Crystal; Space group; observed; Theory; Enthalpy of formation [eV/atom]
rhombohedral K7As3; R-3m; -; HSE06 hybrid DFT; -0.38
Cs2SnI3Br3; R3m; -; r2SCAN+rVV10; -1.26
tetragonal Ta2EuCsO7; P4/mmm; -; r2SCAN meta-GGA; -3.03
orthorhombic RuUSi; Pnma; -; r2SCAN meta-GGA; -0.66
tetragonal CsSi; I-4; -; r2SCAN+rVV10; -0.12
double perovskite NbYSr2O6; -; -; r2SCAN meta-GGA; -3.39
monoclinic CaSO4·2H2O; C2/c; formation enthalpy = -2022.6 kJ/mol for CaSO4(H2O)2, or -1.7469 eV/atom (selenite (gypsum), single crystal, 298 K); r2SCAN meta-GGA; -1.72
monoclinic BeScO5H5; Cc; -; r2SCAN+rVV10; -1.96